Simulation summary

formula	symmetry	system	theory	result
Zr2CSi	Pmc2_1	neutral Si self-interstitial, relative to the pure elements, supercell of 32 atoms	DFT (PBEsol)	formation energy 2.0 eV
rock-salt magnesium selenide(001)	-	slab thickness = 10.9 Å	r2SCAN meta-GGA	mean distance to the nearest neighbour 2.671 Å; distance between the film's outermost nuclei 8.401 Å; shortest distance between two atoms 2.614 Å